First-principles data

compound  space group  theory  result
RbNaNpCl5  C2/c  r2SCAN+rVV10  nearest neighbours (Na–Cl) 2.62 Å; nearest neighbours (Np–Cl) 2.72 Å; nearest neighbours (Rb–Cl) 3.22 Å
Ta3Mo13 intermetallic  Amm2, orthorhombic  r²SCAN  nearest neighbours (Mo–Mo) 2.72 Å; nearest neighbours (Ta–Mo) 2.75 Å
Sc3In7 intermetallic  C2/m, monoclinic  r²SCAN  nearest neighbours (Sc–In) 3.06 Å; nearest neighbours (In–In) 3.08 Å
Ce2Rh3Si5  Ibam  r²SCAN  nearest neighbours (Rh–Si) 2.38 Å; nearest neighbours (Ce–Si) 3.03 Å